First-principles data

Al₂Ir (Pmmm) (on the lattice of Al2Cu) was studied in PBEsol (remark: doubtful), where its near-Fermi-level density of states (DOS, window half-width ≈ 0.2 eV) equals 0.360 states/eV per atom.